DFT results

Q: What does transition-state theory on r2SCAN+rVV10 give for the reaction Al-O + CH3OH → Al-OCH3 + H-O of one molecule with one Al-O bond in LaAlO3 in non-crystalline form (at one 1.81 Å bond picked as typical, with the attacked Al bonded to 4 O, and the leaving O to 2 Al and 2 La at angles of 94°, 97° and 158° to the bond) (remark: not checked against measurements; a learned potential made the glass; other bonds change too; includes the molecule's move from another atom, where it may react more easily; rough, as the saddle's unstable mode wasn't resolved; the attacked bond doesn't fully break; no tunnelling or back reaction)?
A: The log10 of the pre-exponential factor in s⁻¹ at 25 °C, including the zero-point contribution is 13.7, the log10 of the pre-exponential factor in s⁻¹ at 400 °C, including the zero-point contribution is 13.4 and the log10 of the pre-exponential factor in s⁻¹ at 900 °C, including the zero-point contribution is 13.4.